Computed values

Ag$_{4}$CaBaS$_{4}$ in C2/m
functional: r2SCAN meta-GGA
electron effective mass m*: 0.20 m0